1. Zn2SnSiO6 [R3], +2.4% biaxial strain in the (11-20) plane: CHGNet 0.3.0+D3(BJ) (machine-learned potential) ΔE vs. the undeformed cell 9.010 meV atom⁻¹, mean biaxial stress (tension positive) 5.859 GPa
2. ordered Cd<sub>0.5</sub>Hg<sub>0.5</sub>BeTe<sub>2</sub> [No. 156]: DFT (PBEsol) frequency of the lowest Γ-point optical mode (negative values denote imaginary frequencies) 18.85 cm^-1
3. ordered Hf<sub>0.25</sub>Zr<sub>0.5</sub>Ti<sub>0.25</sub>N [No. 25]: DFT (PBEsol) intrinsic resistivity at 300 K 18.9 micro-ohm cm
4. CaZn<sub>3</sub>S<sub>4</sub> [No. 38]: r2SCAN meta-GGA frequency of the lowest Γ-point optical mode (negative values denote imaginary frequencies) 48.06 cm^-1, relative permittivity ε<sub>r</sub> (electronic contribution, averaged over directions) 5.033, directionally averaged long-wavelength refractive index 2.244
5. ordered Mg<sub>0.25</sub>Zn<sub>0.75</sub>Te [No. 215]: vdW-DF3-opt2 ΔE<sub>f</sub> -0.51 eV per atom
6. RbTlInNbTe<sub>4</sub> [No. 23]: r2SCAN meta-GGA ρ<sub>calc</sub> 5.480 g/cm^3, mean nearest-neighbour (NN) spacing 2.942 Å, lattice parameter a 8.203 Å, cell length b 8.368 Å, c-axis lattice parameter 8.899 Å, Rb-site bond length averaged over the 14 nearest neighbours 4.013 Å
7. CdInSbS [No. 160]: PET-OMAD-S (machine-learned potential) G<sub>VRH</sub> 18.74 GPa, VRH-averaged elastic modulus E 49.55 GPa, elastic stiffness c11 75.33 GPa, elastic stiffness c12 31.29 GPa, elastic stiffness c13 30.43 GPa, elastic stiffness c33 83.87 GPa
8. Hf3Mo2Pd [P4/mmm]: r2SCAN meta-GGA intrinsic resistivity at 300 K 28.9 micro-ohm cm
9. Ba2CoZnO2Se2 [P3m1]: r2SCAN meta-GGA (remark: not the ground state) directional harmonic mean hole mass ⟨1/m<sub>h</sub>*⟩⁻¹ 0.553 mₑ, largest on-site spin moment 2.350 Bohr magnetons
10. TaCo<sub>2</sub>P<sub>2</sub> [No. 164]: r2SCAN meta-GGA DOS within ~0.2 eV of E<sub>F</sub> 0.506 states/eV per atom
11. YZrIn [No. 194]: DFT (PBEsol) ΔE<sub>f</sub> -0.28 eV per atom
12. Fe2Co2PtNi [P4/mmm]: DFT (PBEsol) net spin moment 1.67 Bohr magnetons per atom